Simulation summary

| formula | case | method | average distance between the defect O and its 2 neighbouring Si atoms in a supercell of 96 lattice sites sampled at a single k-point [Å] | average distance between the defect F and its 2 neighbouring Si atoms in a supercell of 96 lattice sites sampled at a single k-point [Å] |
|---|---|---|---|---|
| 4H-carborundum | (F_C–O_i) defect complex, polytype 4H, total charge Q = 0, local symmetry Cs | PBEsol at r²SCAN's lattice | 1.654 | 1.779 |